Q: What does ωB97M-V/C-PCM//B3LYP-D4 give for the aqueous cleavage of the Ge-H bond of GeH2(GeH3)-H (a cluster model of germanium) by HF2⁻ with NH4⁺ (3 further explicit waters, etchant at 1 mol/L, its parts already together, direct path with no adduct) (remark: this method missed its lab check)?
A: The G_rel of the reactant complex (RC) at 25 °C, with the infinitely separated reactants set to zero is 37.1 kJ/mol, the ΔG(separated reactants → TS) at 25 °C for Ge–H rupture accompanied by Ge–F formation and H transfer is 135.2 kJ/mol and the Gibbs free energy of the product complex relative to the separated reactants at 25 °C is 25.9 kJ/mol.

Task: estimate the LC-ωPBE-D3(BJ)/SMD//B3LYP-D4 result for the aqueous cleavage of the Sn-O bond of Sn(CH3)(OH)2-OSn(OH)2CH3 (a cluster model of a tin-oxo resist) by oxalic acid (plus 3 explicit H2O, etchant conc. 1 M, route beginning with attachment of the incoming group to the metal) (remark: this method missed its lab check; includes the metal's uptake of water; the metal may hold too few waters; forms with a further bridge, which can be much lower, were left out).
Answer: G_rel of the reactant complex (RC) at 25 °C, with the infinitely separated reactants set to zero -36.9 kJ/mol, activation free energy from the separated reactants to the first transition state (Sn–O bond formation) at 25 °C -8.9 kJ/mol, Gibbs free energy of the first intermediate (bond intact, new non-water ligand on the metal) relative to the separated reactants at 25 °C -40.3 kJ/mol, relative Gibbs energy ΔG of INT2 (bond uncleaved, incoming non-water group bound to the metal, 25 °C, separated reactants as zero) -85.8 kJ/mol, ΔG(separated reactants → Sn-O cleavage TS3) at 25 °C -52.5 kJ/mol and Gibbs free energy of the product complex relative to the separated reactants at 25 °C -68.7 kJ/mol

Task: estimate the DLPNO-CCSD(T)/CBS//B3LYP-D4 plus ωB97M-V/SMD solvation result for H2O2 oxidation of the Si-H bond in SiH2(NH2)-H, a cluster model of hydrogen-rich nitride or polysilazane, in water (microsolvated by 3 additional H2O, c(etchant) = 1 mol/L, oxidation in multiple steps) (remark: this method missed its lab check).
Answer: G_rel of the reactant complex (RC) at 25 °C, with the infinitely separated reactants set to zero 22.1 kJ/mol, free energy ΔG of the reaction intermediate referenced to infinitely separated reactants (adduct, 25 °C) -17.0 kJ/mol, relative free energy ΔG of transition state 2 (H–O formation with rupture of Si–H and O–O) at 25 °C with the separated reactants taken as zero 65.4 kJ/mol and Gibbs free energy of the product complex relative to the separated reactants at 25 °C -457.1 kJ/mol

Task: estimate the PBE0-D3(BJ)/SMD//B3LYP-D4 result for OH⁻ attack in aqueous solution that breaks the Si–Si bond of Si(OH)-Si at a (111)-type corner of a ten-atom silicon cage passivated with hydrogen (3 added explicit waters, c(etchant) = 1 mol/L, along the associative path) (remark: this method missed its lab check).
Answer: G_rel of the reactant complex (RC) at 25 °C, with the infinitely separated reactants set to zero -20.5 kJ/mol, relative Gibbs energy of TS1 (Si-O bond forming and H transfer, 25 °C, separated reactants taken as zero) 44.4 kJ/mol, free energy ΔG of the reaction intermediate referenced to infinitely separated reactants (adduct, 25 °C) 12.2 kJ/mol, G_rel(TS2) for Si-Si scission and H transfer (T = 25 °C, isolated reactants = 0) 33.2 kJ/mol and Gibbs free energy of the product complex relative to the separated reactants at 25 °C -58.8 kJ/mol